Calculated properties

Formula; Symmetry; Case; Theory; Remark; Result
polar orthorhombic HfO2; Pca2_1; H_{i}-Ta_{Hf} associate, charge -3, C1 symmetry, local vibrational mode: the 2nd highest of 3; DFT-r2SCAN; -; "ν_harm 1327 cm⁻¹; harmonic wavenumber with deuterium substituted for the hydrogen atom of the defect 955 cm⁻¹"
α-cristobalite SiO2(101) surface with 4.9 single silanol groups per nm²; -; band of the bend of OH bonded to Hf and Si (one mode per cell) at the reacting site after the step Hf-O-H* + TiCl4 → Hf-O-TiCl3* + HCl (earlier: HfCl4 binds at O-H and loses Cl as HCl, then H2O replaces the grafted group's Cl with OH, releasing HCl (three times)), 1.6 nm² surface cell; rev-vdW-DF2; "such values missed their lab check in r2SCAN+rVV10; the product may have lower forms"; ν̃_harm 1103 cm⁻¹